Relaxed structures from a DFT study of interstitial Be at the In core of the 30° Shockley partial in InP (F-43m)

They can include metastable forms and reference structures, such as a clean host or a free molecule. Learned potentials proposed many of the starting structures, and made any amorphous part.

The defect in the dipole's cell (BeIn288P288), relaxed in r2SCAN:
577
Lattice="22.3452 -20.4671 0.9988 21.172 20.4671 -0.9253 0 0 16.707" pbc="T T T"
P 13.005 9.802 -0.415
In 27.548 7.217 -0.266
P 27.513 9.774 -0.262
In 29.91 10.635 -0.344
In 15.43 10.654 -0.288
P 15.456 13.22 -0.266
P 17.892 6.394 -0.236
P 25.141 6.374 -0.205
In 20.312 7.231 -0.2
P 20.283 9.786 -0.212
In 22.697 10.631 -0.208
P 22.699 13.187 -0.164
In 17.887 14.047 -0.174
In 25.105 14.037 -0.2
P 17.962 16.605 -0.074
P 25.13 16.593 -0.113
In 20.385 17.476 -0.056
In 15.858 0.445 0.027
P 13.521 -0.48 0.135
In 28.002 -2.98 0.218
P 32.984 -3.7 0.34
In 13.548 -3.036 0.29
In 11.177 -6.572 0.483
In 32.953 -6.288 0.464
P 11.227 -4.055 0.493
P 8.738 -7.289 0.619
In 6.347 -3.006 0.738
In 35.433 -2.923 0.868
P 6.394 -0.441 0.872
In 4.061 0.472 0.995
P 42.945 -0.432 1.099
In 40.546 0.433 1.173
P 4.407 3.007 1.246
In 6.859 3.839 1.303
P 35.711 -0.404 1.388
P 6.922 6.396 1.416
In 35.924 3.862 1.526
P 9.976 -0.638 1.63
P 35.969 6.418 1.559
In 9.359 7.216 1.609
P 11.891 2.925 1.712
P 33.515 3.096 1.679
In 31.155 7.255 1.685
P 31.136 9.807 1.719
In 11.793 10.689 1.653
In 14.3 3.833 1.836
P 14.242 6.39 1.754
P 28.766 6.373 1.81
In 16.666 7.24 1.84
P 16.648 9.8 1.812
In 26.311 10.626 1.833
P 31.312 -0.426 1.941
P 19.18 2.979 1.943
P 26.435 2.97 1.937
In 28.841 3.812 1.859
P 21.522 6.379 1.895
In 23.935 7.224 1.883
P 23.902 9.781 1.877
In 19.072 10.638 1.874
P 19.089 13.196 1.917
P 26.305 13.183 1.873
In 21.504 14.049 1.933
In 26.595 0.418 2.046
In 21.595 3.824 1.957
P 21.564 16.607 2.029
In 23.975 17.472 2
P 24.19 -0.438 2.09
In 12.244 0.413 2.138
In 19.346 0.429 2.124
In 21.926 -16.618 2.25
P 16.945 -0.426 2.177
P 19.514 -17.477 2.297
P 22.001 -14.06 2.334
In 24.418 -13.208 2.338
In 21.996 -6.39 2.332
P 21.931 -3.834 2.254
P 29.243 -3.827 2.341
In 17.101 -2.98 2.293
In 24.346 -2.99 2.258
In 17.196 -13.2 2.4
P 17.2 -10.644 2.425
P 24.445 -10.648 2.367
In 19.608 -9.795 2.373
In 26.867 -9.8 2.41
P 19.584 -7.238 2.353
P 26.861 -7.241 2.376
In 14.752 -6.409 2.444
In 29.284 -6.385 2.449
P 14.708 -3.851 2.404
In 31.663 -2.929 2.377
In 9.964 -3.104 2.475
In 33.563 0.646 2.537
P 31.727 -10.675 2.551
In 12.377 -9.832 2.563
P 12.358 -7.279 2.605
P 34.162 -7.201 2.584
In 7.534 -6.439 2.715
In 36.6 -6.395 2.829
P 7.56 -3.886 2.776
In 7.825 0.432 2.802
P 36.663 -3.838 2.937
In 39.11 -3.009 3.028
P 2.97 -0.435 3.1
In 0.579 0.439 3.161
P 39.413 -0.466 3.272
P 8.134 2.933 3.375
In 37.041 0.379 3.459
P 37.103 2.964 3.59
In 10.591 3.731 3.739
P 10.583 6.316 3.72
In 34.779 7.26 3.664
In 32.38 3.981 3.801
P 32.348 6.508 3.79
In 12.999 7.223 3.825
P 13.003 9.796 3.761
In 29.931 10.643 3.82
P 30.036 2.967 3.948
P 17.883 6.383 3.941
In 27.561 7.23 3.901
P 27.527 9.787 3.908
In 15.43 10.642 3.897
P 15.455 13.203 3.931
P 15.523 2.974 3.961
P 22.817 2.972 4.048
In 17.95 3.825 4.015
In 25.222 3.821 4.019
P 25.153 6.378 3.965
In 20.305 7.227 3.977
P 20.284 9.785 3.963
In 22.698 10.636 3.968
P 22.713 13.197 4.01
In 17.881 14.043 4.012
In 25.123 14.053 3.975
In 30.13 0.389 4.068
P 17.947 16.599 4.123
P 25.189 16.616 4.06
In 20.366 17.465 4.132
P 20.587 -0.434 4.195
P 27.74 -0.449 4.177
In 15.659 0.428 4.228
In 22.984 0.42 4.171
P 23.125 -17.47 4.336
In 25.547 -16.609 4.34
In 20.721 -2.986 4.337
In 18.321 -16.624 4.407
P 25.627 -14.052 4.431
In 20.797 -13.206 4.43
P 23.209 -7.24 4.429
In 18.378 -6.394 4.444
P 18.319 -3.839 4.373
P 25.567 -3.842 4.367
In 27.989 -2.992 4.404
P 13.221 -0.435 4.363
P 18.39 -14.062 4.477
In 28.052 -13.204 4.496
P 20.813 -10.646 4.46
P 28.091 -10.642 4.51
In 16.002 -9.802 4.525
In 23.228 -9.797 4.452
P 15.976 -7.249 4.516
In 25.629 -6.398 4.453
P 32.992 -3.719 4.532
In 13.476 -2.987 4.471
P 13.604 -10.663 4.62
In 30.519 -9.788 4.621
P 30.535 -7.215 4.558
In 32.956 -6.304 4.649
In 11.116 -6.366 4.667
P 11.059 -3.772 4.685
P 8.736 -7.267 4.79
In 6.434 -2.998 4.906
In 35.456 -2.968 5.037
P 6.735 -0.438 4.996
In 4.288 0.43 5.137
P 42.903 -0.444 5.305
In 33.604 0.658 5.306
In 40.521 0.433 5.405
P 4.443 2.985 5.411
In 6.881 3.82 5.46
P 35.851 -0.475 5.559
P 6.932 6.383 5.579
In 35.963 3.895 5.699
P 35.979 6.444 5.746
In 9.363 7.212 5.778
In 11.794 10.683 5.83
P 11.839 2.89 5.919
P 33.563 3.132 5.876
P 14.227 6.366 5.936
In 31.141 7.29 5.899
P 31.13 9.835 5.907
In 14.271 3.801 6.024
In 28.814 3.831 6.015
P 28.756 6.39 5.988
In 16.655 7.224 6.019
P 16.646 9.785 5.995
P 23.903 9.778 6.05
In 26.312 10.62 6.005
P 19.187 2.979 6.114
P 26.417 2.971 6.114
In 21.6 3.823 6.127
P 21.526 6.378 6.067
In 23.938 7.222 6.053
In 19.07 10.629 6.051
P 19.094 13.188 6.094
P 26.3 13.175 6.052
In 21.508 14.046 6.107
P 31.438 -0.394 6.167
P 21.574 16.604 6.2
In 23.983 17.479 6.16
P 16.969 -0.434 6.272
P 24.153 -0.443 6.287
In 19.364 0.428 6.255
In 26.546 0.418 6.257
In 21.925 -16.612 6.435
P 21.925 -3.836 6.44
In 17.102 -2.987 6.448
In 24.339 -2.992 6.44
P 19.516 -17.475 6.487
P 22.001 -14.055 6.514
In 24.415 -13.196 6.518
P 24.446 -10.639 6.544
P 19.582 -7.235 6.538
In 21.994 -6.391 6.514
P 14.71 -3.857 6.53
P 29.258 -3.812 6.518
In 17.208 -13.188 6.579
P 17.204 -10.634 6.611
In 19.612 -9.791 6.555
In 26.869 -9.794 6.59
P 26.866 -7.233 6.553
In 14.759 -6.413 6.602
In 29.29 -6.375 6.627
In 31.685 -2.917 6.569
In 12.103 0.405 6.559
P 31.728 -10.68 6.727
In 12.377 -9.829 6.7
P 12.361 -7.28 6.695
P 34.16 -7.211 6.768
In 7.53 -6.457 6.9
In 9.928 -3.104 6.914
In 36.595 -6.396 7.02
P 7.53 -3.908 6.994
P 36.645 -3.841 7.142
In 39.084 -2.991 7.217
P 3.01 -0.426 7.197
In 7.682 0.448 7.229
In 0.614 0.438 7.296
P 39.318 -0.441 7.481
P 8.089 2.968 7.577
P 9.933 -0.629 7.738
In 36.926 0.448 7.684
P 37.103 3.008 7.782
In 34.76 7.281 7.845
In 10.56 3.75 7.936
P 10.574 6.329 7.9
P 13.005 9.797 7.939
In 32.365 3.901 7.981
P 32.352 6.456 7.963
In 12.996 7.225 8.002
In 29.911 10.637 8.009
P 15.554 2.979 8.134
P 29.993 3.007 8.115
P 17.893 6.392 8.118
P 25.14 6.376 8.145
In 27.546 7.224 8.083
P 20.285 9.783 8.141
P 27.513 9.779 8.088
In 15.432 10.645 8.077
In 22.699 10.628 8.144
P 15.461 13.207 8.114
In 30.185 0.461 8.211
P 22.804 2.968 8.229
In 17.967 3.84 8.187
In 25.209 3.82 8.198
In 20.314 7.228 8.152
P 22.702 13.185 8.189
In 17.888 14.048 8.184
In 25.108 14.034 8.152
P 25.133 16.59 8.24
P 27.788 -0.429 8.332
P 17.961 16.604 8.288
In 20.385 17.472 8.304
P 20.533 -0.43 8.381
In 15.86 0.445 8.379
In 22.938 0.415 8.36
P 23.14 -17.473 8.508
In 25.562 -16.612 8.501
P 25.575 -3.835 8.541
In 20.702 -2.983 8.515
P 13.523 -0.479 8.487
In 18.33 -16.618 8.596
P 25.632 -14.054 8.598
In 20.8 -13.204 8.612
P 20.819 -10.645 8.638
In 23.231 -9.795 8.632
P 23.215 -7.238 8.606
In 18.363 -6.388 8.624
In 25.633 -6.391 8.629
P 18.294 -3.831 8.553
In 13.55 -3.035 8.643
In 27.994 -2.974 8.575
P 18.394 -14.058 8.657
In 28.06 -13.218 8.664
P 28.091 -10.653 8.685
In 15.985 -9.795 8.704
P 15.956 -7.237 8.698
P 30.529 -7.223 8.735
P 32.98 -3.735 8.716
P 13.575 -10.629 8.799
In 30.517 -9.796 8.796
In 11.179 -6.572 8.836
In 32.948 -6.311 8.828
P 11.228 -4.054 8.845
P 8.739 -7.287 8.971
In 6.35 -3.008 9.09
In 35.421 -2.898 9.216
P 6.399 -0.444 9.227
In 4.066 0.471 9.352
P 42.953 -0.437 9.469
In 40.552 0.421 9.553
P 4.409 3.007 9.602
P 35.564 -0.376 9.669
In 6.86 3.838 9.658
P 6.922 6.395 9.771
In 35.907 3.881 9.884
P 35.966 6.434 9.914
P 9.979 -0.638 9.982
P 33.525 3.066 10.037
In 9.36 7.214 9.964
In 11.796 10.683 10.008
P 11.892 2.925 10.066
P 14.243 6.389 10.109
In 31.147 7.28 10.059
P 31.131 9.828 10.084
In 14.302 3.832 10.19
In 28.803 3.84 10.214
P 21.523 6.378 10.248
P 28.756 6.397 10.167
In 16.668 7.236 10.197
In 23.935 7.224 10.236
P 16.652 9.794 10.174
P 23.904 9.78 10.23
In 19.075 10.634 10.228
In 26.312 10.626 10.186
P 26.307 13.183 10.227
P 31.302 -0.437 10.304
P 19.18 2.978 10.297
P 26.411 2.971 10.291
In 21.594 3.823 10.31
P 19.095 13.192 10.27
In 21.509 14.045 10.287
P 24.168 -0.441 10.448
In 26.568 0.417 10.406
P 21.57 16.603 10.384
In 23.98 17.469 10.354
P 16.945 -0.425 10.531
In 12.246 0.413 10.491
In 19.346 0.428 10.477
In 21.936 -16.619 10.61
P 21.927 -3.836 10.608
In 17.102 -2.98 10.647
In 24.341 -2.991 10.612
P 19.531 -17.485 10.663
P 22.004 -14.06 10.691
In 24.419 -13.209 10.694
P 24.443 -10.65 10.722
In 19.608 -9.794 10.727
P 19.583 -7.237 10.707
P 26.854 -7.245 10.73
In 21.994 -6.391 10.687
P 29.227 -3.835 10.693
In 31.641 -2.932 10.728
In 17.196 -13.196 10.753
P 17.201 -10.64 10.779
In 26.864 -9.803 10.764
In 14.753 -6.406 10.8
In 29.276 -6.39 10.801
P 14.708 -3.848 10.758
In 9.965 -3.104 10.829
P 31.728 -10.678 10.907
In 12.376 -9.825 10.921
P 34.164 -7.211 10.942
P 12.358 -7.273 10.962
In 33.514 0.652 10.977
In 7.535 -6.439 11.068
P 7.562 -3.886 11.129
In 36.589 -6.367 11.189
In 7.829 0.432 11.156
P 36.637 -3.805 11.305
In 39.091 -3.003 11.38
P 2.978 -0.438 11.457
In 0.589 0.437 11.521
P 39.324 -0.453 11.621
In 36.918 0.378 11.737
P 8.136 2.933 11.729
P 37.101 2.959 11.925
In 34.77 7.255 12.02
In 10.593 3.732 12.094
In 32.37 3.957 12.113
P 10.585 6.316 12.075
P 32.344 6.49 12.15
P 13.005 9.797 12.118
In 13.001 7.223 12.18
In 29.926 10.653 12.183
P 15.524 2.974 12.315
P 30.008 2.988 12.282
P 17.886 6.38 12.297
P 25.148 6.381 12.322
In 20.307 7.225 12.331
In 27.553 7.237 12.261
P 20.286 9.783 12.318
P 27.523 9.794 12.267
In 22.701 10.634 12.322
In 15.429 10.651 12.251
P 15.454 13.215 12.28
In 25.126 14.052 12.33
In 30.111 0.415 12.371
P 22.811 2.971 12.406
In 17.951 3.822 12.371
In 25.213 3.824 12.377
P 22.716 13.194 12.365
In 17.883 14.043 12.36
P 25.193 16.615 12.415
P 27.73 -0.443 12.532
In 22.975 0.42 12.531
P 17.948 16.599 12.463
In 20.367 17.465 12.48
P 20.58 -0.437 12.552
In 15.66 0.428 12.582
P 23.132 -17.472 12.697
In 25.551 -16.608 12.697
P 18.317 -3.842 12.728
P 25.565 -3.841 12.72
In 20.719 -2.989 12.692
P 13.221 -0.434 12.718
In 18.314 -16.627 12.754
P 18.385 -14.066 12.828
P 25.629 -14.051 12.787
In 20.792 -13.208 12.784
P 20.811 -10.648 12.814
In 23.226 -9.798 12.807
P 23.208 -7.24 12.783
In 18.376 -6.397 12.799
In 25.629 -6.397 12.808
In 13.476 -2.986 12.826
In 27.984 -2.983 12.754
In 28.053 -13.203 12.851
P 28.091 -10.641 12.864
In 15.999 -9.806 12.88
P 15.974 -7.253 12.87
P 30.532 -7.215 12.908
P 32.978 -3.729 12.865
P 13.6 -10.667 12.976
In 30.518 -9.787 12.975
In 11.116 -6.363 13.024
In 32.951 -6.304 12.997
P 11.059 -3.77 13.04
P 8.734 -7.26 13.149
In 6.436 -2.999 13.26
P 6.74 -0.438 13.35
In 35.396 -2.85 13.369
In 4.295 0.431 13.492
Be 33.566 0.699 13.467
P 42.882 -0.442 13.648
In 40.495 0.434 13.721
P 35.513 -0.298 13.82
P 4.447 2.986 13.767
In 6.885 3.822 13.815
P 6.934 6.386 13.933
In 35.884 3.814 14.016
P 33.527 2.859 14.103
P 35.95 6.379 14.09
In 9.365 7.217 14.132
In 31.139 7.286 14.246
In 11.796 10.692 14.184
P 11.84 2.891 14.274
P 14.228 6.367 14.291
P 28.754 6.39 14.344
P 16.647 9.787 14.344
P 31.129 9.83 14.263
P 31.602 -0.296 14.359
In 14.272 3.801 14.379
In 28.811 3.83 14.366
P 21.525 6.378 14.424
In 16.655 7.225 14.372
In 23.936 7.222 14.411
P 23.901 9.778 14.407
In 19.071 10.631 14.403
In 26.31 10.621 14.364
P 19.095 13.189 14.444
P 26.299 13.176 14.41
P 19.187 2.978 14.472
P 26.414 2.972 14.47
In 21.6 3.823 14.486
In 21.509 14.047 14.458
P 21.574 16.606 14.549
In 23.984 17.48 14.512
P 16.967 -0.436 14.628
P 24.15 -0.445 14.644
In 19.362 0.427 14.613
In 26.54 0.419 14.607
P 19.508 -17.477 14.836
In 21.919 -16.612 14.788
P 21.923 -3.841 14.795
In 17.101 -2.989 14.803
In 24.337 -2.995 14.794
P 22 -14.054 14.867
In 17.178 -13.221 14.927
In 24.414 -13.193 14.871
P 24.45 -10.634 14.897
In 19.599 -9.805 14.908
In 26.873 -9.783 14.943
P 19.577 -7.246 14.892
P 26.878 -7.22 14.906
In 21.989 -6.397 14.868
P 14.709 -3.859 14.885
P 29.28 -3.779 14.863
In 31.698 -2.838 14.87
In 12.102 0.405 14.913
P 17.191 -10.66 14.963
In 14.757 -6.415 14.956
In 29.305 -6.35 14.975
P 31.731 -10.674 15.08
In 12.376 -9.833 15.055
P 12.36 -7.283 15.05
P 34.162 -7.199 15.116
In 7.528 -6.454 15.258
In 9.927 -3.103 15.269
In 36.588 -6.352 15.351
P 7.529 -3.905 15.351
P 36.628 -3.783 15.452
P 3.004 -0.424 15.544
In 39.087 -3.003 15.555
In 0.607 0.44 15.635
In 7.683 0.45 15.583
P 39.305 -0.451 15.802
In 36.915 0.411 15.912
P 8.091 2.969 15.931
P 9.932 -0.629 16.094
In 33.636 0.661 16.118
P 37.07 2.98 16.11
In 32.393 3.865 16.221
In 34.771 7.263 16.187
In 10.561 3.752 16.29
P 10.575 6.331 16.253
P 32.368 6.418 16.291
P 30.015 2.983 16.449
In 12.996 7.229 16.355
In 30.212 0.427 16.46
P 15.553 2.979 16.488
In 17.966 3.841 16.542
P 22.809 2.968 16.586
In 25.216 3.819 16.558
P 20.535 -0.431 16.738
P 27.813 -0.435 16.666
In 22.941 0.415 16.719
P 23.137 -17.471 16.858
In 18.299 -16.625 16.934
In 25.56 -16.609 16.853
P 18.294 -3.834 16.907
P 25.581 -3.834 16.894
In 20.701 -2.984 16.869
P 18.382 -14.066 17.006
P 25.633 -14.052 16.951
In 20.79 -13.209 16.961
In 28.061 -13.213 17.016
P 20.815 -10.649 16.99
P 28.095 -10.646 17.037
In 23.229 -9.797 16.984
P 23.217 -7.239 16.959
In 18.362 -6.392 16.977
In 25.636 -6.391 16.981
P 13.576 -10.646 17.15
In 15.984 -9.803 17.055
In 30.521 -9.786 17.147
P 15.954 -7.244 17.05
P 30.536 -7.209 17.085
